First-principles data

MgZn3Se2Te2 (space group P3m1) (at 2 GPa) was studied in r²SCAN0, where its calculated E_g^dir equals 2.756 eV. CaIn2Ge2 (space group C2/m) was studied in HSE06, where its DOS within ~0.4 eV of E_F equals 0.094 states/eV per atom.